Computed values

compound	functional	closest Rh contact distance at the base of the step [Å]	adatom Bader charge at the step's foot [e]	size of the Hirshfeld local spin moment at the step foot [μB]
isolated Mn adatom at the B-type step (triangular microfacet) on Rh(111)	PBEsol	2.47	0.66	3.99